Simulation summary

According to optB88-vdW, Ga1 Pd3 Pt12 (P4/mmm, #123) has a density of states N(E) averaged over approximately E_F ± 0.4 eV of 1.264 states/eV per atom.
According to DFT (PBEsol), the (1 1 0) face of Fe1 Mn2 V3 (P4/mmm, #123) (8.0 Å film) has a surface energy γ of 3.19 J/m2.
According to r2SCAN meta-GGA, the Ta_Sc defect in wolframite-type scandium orthoniobate (P2/c, #13) (1 in 4) has a total magnetic moment per cell of 2 μ_B and a maximum site-projected spin moment of 0.466 μ_B.
At the PET-MAD-S 1.6 (machine-learned potential) level, the (0 0 1) face of Ag1 Mg4 Y1 (Pmma, #51) (22.9 Å film) shows a surface energy γ of 0.97 J/m2.
According to HSE03, Co1 Ge3 La1 (I4mm, #107) has a density of states N(E) averaged over approximately E_F ± 0.2 eV of 0.296 states/eV per atom.
At the DFT (PBEsol) level, Mg2Cd3S4Te (R3m) shows a Debye temperature Θ_D from the average sound velocity of 223.0 K.
According to PET-MAD-S 1.6 (machine-learned potential), the (1 1 0) face of Au2 Mg3 Pt1 (P4/mmm, #123) (6.7 Å film) has a surface energy γ of 1.07 J/m2.
At the HSE06 hybrid DFT level, the (11-20) face of At1 Ba1 Bi1 Sr1 (R3m, #160) (10.0 Å film) shows an average nearest-neighbor distance ⟨d_NN⟩ of 3.355 angstrom, a z_max − z_min of the slab's atomic positions of 7.886 angstrom and a separation of the closest pair of atoms of 3.242 angstrom.